Calculated properties

r2SCAN+D3(BJ) gives WTaS2Se2 in Pm a cell volume per atom of 20.0 Å³/atom.